Calculated properties

Q: What does PBEsol give for C4MnN6 [P42/mnm] (remark: not the ground state)?
A: The computed widest gap in the density of states around EF is 1.151 eV and the computed occupied-unoccupied gap is 1.151 eV.

Q: What does r2SCAN give for Al2C2FeMo3 [Cm] (remark: doubtful: a missing or small moment may come from starting with too little spin, or none)?
A: The length of lattice vector c is 13.05 Å, the ρ is 6.972 g/cm3, the average nearest-neighbor distance ⟨dNN⟩ is 2.208 Å and the mean Fe–neighbor distance (3 nearest neighbors) is 1.865 Å.

Task: estimate the HSE12s result for a cobalt atom occupying a copper lattice site (CoCu) in Ca2Cu2Y [P4/mbm] (site fraction 1/12).
Answer: DOS within ~0.4 eV of EF 0.615 states/eV per atom

Q: What does r2SCAN give for Au3Ni16PdV4 [P-43m]?
A: The ρ is 10.75 g/cm3, the average nearest-neighbor distance ⟨dNN⟩ is 2.443 Å, the lattice parameter a is 6.575 Å, the mean Pd–neighbor distance (16 nearest neighbors) is 2.736 Å and the mean Au–neighbor distance (16 nearest neighbors) is 2.764 Å.

Q: What does r²SCAN+D3(BJ)-ATM give for Ga2In3P5 [Imm2]?
A: The enthalpy of formation is -0.41 eV per atom.

Task: estimate the MACE-MPA-0 (machine-learned potential) result for MgPbSe2 [R3m].
Answer: volume 25.5 Å³/atom

Task: estimate the PBEsol result for a (11-20) slab of Al2As2InN [P3m1] (7.7 Å thick).
Answer: surface energy γ 0.69 J/m2

Q: What does r2SCAN give for a (100)-oriented slab of Al6Co2Ni3Pt (~12 Å thick ({102} of the parent tetragonal lattice), outermost Co replaced by Cu) (remark: doubtful)?
A: The work function Φ is 4.71 eV.